First-principles data

r2SCAN predicts that the Br_S defect in YbCsS₂ (P6₃/mmc) (1 in 16) (remark: doubtful) has a density of electronic states g(E) within roughly 0.4 eV on either side of the Fermi level of 2.917 states/eV per atom.